According to DFT-PBE, MgSnZn2O4 (P-42m) (+1.6% uniaxial strain along [001]) (remark: doubtful) has a CBM effective mass of 0.53 m_e.